First-principles data

[RPBE] Ti diffusion along the coincidence interface of Rh(111) with Ti-terminated TiN(111), 16:13 coincidence cell, rotation angle 13.9°, TiN strained by -0.4% and -0.4% (remark: the same calculation in r2SCAN missed its lab check; an idealized interface): energy difference between substitutional Ti and the most stable state of Ti there = 0.00 eV